- ZrVSnSe6 (space group Cm), sheet, 1 layer: HSE06+D3(BJ) (remark: doubtful: it includes the strain energy of another functional's geometry) heat of formation -0.72 eV atom⁻¹
- Ba5Ga (space group P4/mmm): PBEsol heat of formation -0.11 eV atom⁻¹
- BaPtTeO6 (space group P312, no. 149): PBEsol heat of formation -1.49 eV atom⁻¹
- CdPbAsP (space group Cc, no. 9): r2SCAN heat of formation -0.03 eV atom⁻¹
- La4PtNiPd2 (space group Pmm2): r2SCAN+rVV10 heat of formation -0.78 eV atom⁻¹
- Zr3PdHg4 (space group I4/mmm, no. 139): HSE06 (remark: doubtful: it includes the strain energy of another functional's geometry) heat of formation -0.22 eV atom⁻¹
- Zr3NbCu2 (space group P4/mmm, no. 123): PBEsol heat of formation -0.05 eV atom⁻¹
- YNiSn (space group P-62m, no. 189): r2SCAN+rVV10 (remark: doubtful: it includes the strain energy of another functional's geometry) heat of formation -0.72 eV atom⁻¹